Simulation summary

r²SCAN predicts that Sr5NbN5 in Pbcm (calculated at 600 K) has a lattice thermal conductivity κL of 1.5 W m-1 K-1, a lattice thermal conductivity κl in the absence of isotopic disorder of 1.6 W m-1 K-1, a lattice thermal conductivity at a grain size of 100 nm of 1.4 W m-1 K-1, a lattice heat diffusivity of 0.75 mm²/s, a constant-volume heat capacity of 2.07 MJ/(m³ K) and a heat-capacity-weighted anharmonic linewidth (% of frequency) of 5.8.
r²SCAN gives β-Ca2SiO4 in P21/c (at 600 K) a median mean free path of heat-carrying phonons of 5.1 nm, a median vg (heat carriers) of 3.6 km/s and a median phonon scattering time for heat-carrying modes of 1.2 ps.
HSE06 + SOC predicts that electrons in Bi2Sb2S3 in R-3m has a Seebeck coefficient (1e+18 cm⁻³ doping, 600 K) of -45 μV K⁻¹, a Seebeck coefficient (1e+19 cm⁻³ doping, 600 K) of -194 μV K⁻¹, a Seebeck coefficient (1e+20 cm⁻³ doping, 600 K) of -181 μV K⁻¹ and a Seebeck coefficient (1e+21 cm⁻³ doping, 600 K) of -72 μV K⁻¹.
r2SCAN + SOC predicts that Ba2SiP2 in P2_1/c (remark: The undoped crystal's own electrons and holes change the coefficient by 10 μV/K or more up to 10¹⁸ per cm³ at 600 K and up to 10¹⁹ at 900 K, and the second set's often at heavier doping and lower temperature too. Those values, of which some even have their sign reversed, hang on the gap, and on giving electrons and holes the same relaxation time. r2SCAN usually makes a gap too narrow. HSE06 gives these bands a gap of 0.80 eV) has an electrical conductivity per relaxation time σ/τ of the undoped material in its most conductive direction at room temperature of 5.2e-05 ×10¹⁸ per Ω m s, an electrical conductivity per relaxation time σ/τ of the undoped material in its most conductive direction at 600 K of 0.031 ×10¹⁸ per Ω m s, an electrical conductivity per relaxation time σ/τ of the undoped material in its most conductive direction at 900 K of 0.36 ×10¹⁸ per Ω m s, a second-highest principal conductivity over scattering time at room temperature without doping of 3.6e-05 ×10¹⁸ per Ω m s, a second-highest principal conductivity over scattering time at 600 K without doping of 0.020 ×10¹⁸ per Ω m s and a second-highest principal conductivity over scattering time at 900 K without doping of 0.20 ×10¹⁸ per Ω m s.
r2SCAN+U gives barium manganate(V) in R-3m (remark: without LO-TO splitting) a maximum zone-center phonon frequency (no LO-TO splitting) of 840 cm⁻¹.
r2SCAN + SOC gives hole transport in La4O4Se2S in Amm2 a maximum S²σ/τ at room temperature of 31 ×10¹⁰ W/(m K² s), a maximum S²σ/τ at 600 K of 55 ×10¹⁰ W/(m K² s) and a maximum S²σ/τ at 900 K of 67 ×10¹⁰ W/(m K² s).
r2SCAN + SOC predicts that hole transport in Pu2C3-type yttrium sesquicarbide (remark: The undoped crystal's own electrons and holes change the coefficient by 10 μV/K or more up to 10²¹ per cm³ at 300 K, up to 10²¹ at 600 K and up to 10²¹ at 900 K, and the second set's often at heavier doping and lower temperature too. Those values, of which some even have their sign reversed, hang on the overlap, and on giving electrons and holes the same relaxation time. r2SCAN can close a real gap. HSE06 gives these bands no gap) has a maximum S²σ/τ at room temperature of 2.1 ×10¹⁰ W/(m K² s), a maximum S²σ/τ at 600 K of 1.6 ×10¹⁰ W/(m K² s) and a maximum S²σ/τ at 900 K of 0.20 ×10¹⁰ W/(m K² s).
r2SCAN + SOC gives n-type conduction in lithium hexafluorophosphate in R-3 a Seebeck coefficient (1e+18 cm⁻³ doping, 300 K) of -460 μV K⁻¹, a Seebeck coefficient (1e+19 cm⁻³ doping, 300 K) of -266 μV K⁻¹, a Seebeck coefficient (1e+20 cm⁻³ doping, 300 K) of -100 μV K⁻¹ and a Seebeck coefficient (1e+21 cm⁻³ doping, 300 K) of -24 μV K⁻¹.